First-principles data

Calculations on a bilayer of GaSe-type In2SeTe (Te-In-In-Se from the bottom) on GaSe-type In2SeTe (Se-In-In-Te from the bottom) midway between AbbA BccB and AbbA CaaC stacking (anion positions in capital letters, lowest atomic plane first) with optB86b-vdW (remark: not checked against measurements; sensitive to the choice of valence shells) yield a sliding energy measured from the AbbA BccB registry of 22.32 meV per unit cell and an interlayer separation measured between the facing planes of atoms of 3.431 Å.

Calculations on a Ga atom (bonded to 4 O; 3.98 Å from the defect) at an O vacancy with one H 3.7 Å away (charge -1; as H on metal; the missing O was bonded to 2 In and 1 Ga; the metals nearest to the vacant site are In at 2.0 Å, In at 2.0 Å, In at 3.4 Å, In at 3.4 Å and In at 3.5 Å) in a-InGaO (In:Ga = 3:1) with DFT-r2SCAN (remark: such values missed their lab check; a learned potential made the glass; metals trap two of the electrons, and in HSE06 such forms are almost never as stable as charge +1) yield a C_Q (e²qQ/h) of ⁷¹Ga of 14.9 MHz and an asymmetry parameter of the nuclear quadrupole interaction of 0.80.

With LAK on r²SCAN geometries, we obtain for an O atom (bonded to 3 Ga and 1 Zn at 1.86 to 2.43 Å) in a-GaZnO (Ga:Zn = 5:1) (non-defective cell, melt-quench realization 5) (remark: such values missed their lab check; a learned potential made the glass) a nuclear quadrupole coupling constant C_Q of ¹⁷O of 1.98 MHz.

With rev-vdW-DF2, we obtain for CH3CH(CH3)NCHCHNC(CH2)CH3* → CH3C(CH2)NCHCHNC(CH3)CH3* + H* on the Al-terminated NiAl(100) surface a TS C···H distance (bond cleavage) of 1.56 Å, an abs(ν_imag) at the TS, rigid slab of 653 cm⁻¹, a net Bader charge of the adsorbate at the transition state of -3.08 e and a zero-point energy contribution to the forward activation barrier of -0.15 eV.

Calculations on a freestanding 0.66-nm-thick (112)-oriented thin film of tetragonal niobium phosphide in I41md, No. 109 (asymmetric slab of 6 atomic layers, ordered Cl adlayer of 3.4 atoms/nm² on the Nb-terminated top surface, T = 300 K, transport along [11-1]) with RPBE on rescaled r²SCAN geometries (remark: not checked against measurements; functionals differ widely on its moments) yield a width-normalised Sharvin conductance GSh/W of 2.19 G₀/nm, a ballistic conductance normalised to cross-sectional area of 0.258 ×10¹⁵ S/m², a specific ballistic conductance (G/A) divided by its bulk value of 6.99, a CRTA conductivity divided by the bulk value at identical τ of 3.73, a majority-spin fraction of the ballistic conductance of 61 % and a ballistic conductance relative to the clean film along the same crystal direction of 0.651.

With r²SCAN+rVV10, we obtain for the reaction O(surface) + Cl2(g) → 2 Cl(surface) + 1/2 O2(g) on initially bare m-WO3(001) after substitution of 0.9 O/nm² by 2 Cl per O removed (periodic surface cell, 1.08 nm² in area) (remark: not checked against measurements) a mean energy change of the reaction on going from zero to this coverage of 0.13 eV.

With HISS, we obtain for an O vacancy with added 2 H near the interface of amorphous ZrO2 on amorphous Al2O3 (0.1 Å into the amorphous Al2O3 from interface 1) (remark: one site in one model; the glass itself may hold the carrier; the same calculation in HSE06 missed its lab check) a (0/-1) charge transition level above the VBM of amorphous ZrO2 of 5.21 eV.

Calculations on the reaction Si-O + HCl → Si-Cl + H-O of one molecule with one Si-O bond in low-density a-SiO2 (single 1.62 Å bond picked for low TS energy, attacked Si 4-fold coordinated by O, leaving O 2-fold coordinated by Si, bond angle at that O 129°) with PBE0-D3(BJ) on r²SCAN+rVV10 geometries (remark: barely checked against measurements; the glass is a bond-switching model; probably about 0.2 eV too low, to judge by coupled cluster on molecules; the attacked bond doesn't fully break) yield a reaction barrier measured from the free molecule and the empty glass of 0.65 eV and an activation barrier ΔE‡ referenced to the molecule's most stable precursor state at the bond of 0.99 eV.

With RPBE//r²SCAN+rVV10, we obtain for the etch step (*N)SiCl3 + HCl(g) → *NH + SiCl4(g) (HCl breaking the last Si-N back bond; once the site has reacted with 2 HCl) on β-Si3N4(0001) with 6.0 Cl and 6.0 NH per nm² (1.50 nm² cell) (remark: r2SCAN+rVV10 missed its lab check on barriers; includes the strain of a crowded layer) an E_act (adsorbed reactants → TS) of 1.70 eV, a ΔETS vs. isolated reactants of 1.76 eV, a reverse barrier height measured from the adsorbed product state of 3.52 eV and an overall activation energy (maximum energy rise from any state to any later state, desorption included) of 1.76 eV.

With one-shot HSE06 on r²SCAN+rVV10 orbitals and geometries, we obtain for an unsupported (100) nanosheet comprising 6 cationic layers of orthorhombic Pca21-HfO2 (c-axis polarization, clean 1×2 cell, 1 substitutional Nb on Hf and 1 substitutional N on O per 51 Å² cell, dopants in the surface layer of cations) (remark: not checked against measurements; the doped film is only metastable) a Nb doping energy relative to monoclinic NbON as reactant and monoclinic HfO2 as product of -0.339 eV per Nb.

With r²SCAN+rVV10, we obtain for the reaction GeH3C4H9(g) → GeH2C4H9* + H* (dissociative adsorption; GeH2C4H9 goes to the Si adatom and H to the Si rest atom) at an adatom and the nearest rest atom (bare Si and bare Si) on clean Si(111)-2×2 adatom surface (slab model with a 1.54 nm² lateral cell) (remark: this method missed its lab check on barriers; a barrierless path may exist; a lower path may exist) a barrier height referenced to the adsorbed state of 0.77 eV, an energy of the transition state above the separated reactants of 0.23 eV, an energy barrier of the reverse step of 2.44 eV and an overall kinetic barrier (largest cumulative energy climb between any state and a later one) of 0.77 eV.

With LAK with a full core hole on r²SCAN geometries, we obtain for an O atom (neighbours In at 2.09 Å (which has 6 O), In at 2.10 Å (5 O), In at 2.11 Å (6 O)) in In-Ga-Zn oxide (amorphous, 4:1:1 metal atomic ratio) (pristine, quenched model 5, 1 eV broadening, energies calibrated against the measured ZnO peak) (remark: such values missed their lab check; a learned potential made the glass) an O K-edge XANES onset energy at σ = 0.25 Mb of 531.35 eV, a centroid energy of the O K-edge absorption spectrum between 528 and 548 eV of 538.07 eV, a position of the 1st of 2 absorption peaks at the O K edge of 533.1 eV and a position of the 2nd of 2 oxygen K-edge absorption peaks of 537.8 eV.